the mean of r²SCAN and BEEF-vdW predicts that O2 on Os(0001), bare has a ΔE‡(O2 dissociation) of 0.00 eV, a dissociative adsorption energy of O2 of -4.89 eV and a work function before O2 adsorption of 5.47 eV.
HSE06 (VASP) gives O2 on Pd(111), bare a ΔE‡(O2 dissociation) of 0.54 eV, a dissociative adsorption energy of O2 of -2.14 eV and a work function before O2 adsorption of 5.37 eV.